First-principles data

Crystal; Space group; Case; Method; Remark; Substitution energy E_sub [eV]
monoclinic zirconium trisulfide; P2_1/m; zinc at the zirconium position, 1 in 8; optPBE-vdW; -; 5.52
rhombohedral Pd3 S8; R-3; nitrogen at the sulfur position (4-fold site), 1 in 24; GAM; doubtful: it includes the strain energy of another functional's geometry; 1.60
tetragonal Ca2 Ir3 Ru1 Si4; P-4m2; lanthanum at the calcium position, 1 in 8; r2SCAN; -; -0.67
Ba2Ta2O7; Cmcm; Cs substituting for Ba (12-fold site), 1 in 8; r2SCAN; -; 6.05
orthorhombic Fe1 Ga4 Sr1; Pmma; aluminum at the gallium position (4-fold site), 1 in 16; PBEsol; doubtful: a label or description may not fit the structure that was computed; -0.03
Ti8O15; P-1; N substituting for O (site 14 of 15), 1 in 30; r2SCAN; -; 3.03
cubic Co7 Ge6 Ti4; Im-3m; vanadium at the germanium position, 1 in 12; r2SCAN; -; 1.03
WC-type tantalum nitride; -; lutetium at the tantalum position, 1 in 18; PBEsol; -; 0.99
trigonal As1 Ga6 P2 Sb3; P3m1; silicon at the antimony position (site 2 of 3), 1 in 9; BEEF-vdW; doubtful; 0.39
Mo2Re2S5Te3; Pm; Cl substituting for S (site 4 of 5), 1 in 10; rVV10; -; 0.70
zincblende gallium antimonide; -; platinum at the gallium position, 1 in 16; PET-MAD-S 1.6 (machine-learned potential); -; 0.71
cubic B6 Co21 Sn2; Fm-3m; manganese at the cobalt position (12-fold site), 1 in 21; PET-OMat-S (machine-learned potential); -; -0.16
cubic zinc telluride; F-43m; tin at the zinc position, 1 in 16; GAM; doubtful; 1.05
orthorhombic Bi1 Pd3; Pmma; silicon at the bismuth position (site 2 of 2), 1 in 8; rMS-RPBEl; -; -0.45
rhombohedral Bi1 Pd2 Sr1; R-3m; magnesium at the bismuth position, 1 in 8; HSE06; -; 0.26
cubic Mg1 S1 Sc3; Pm-3m; iron at the magnesium position, 1 in 8; HSE06; -; 0.99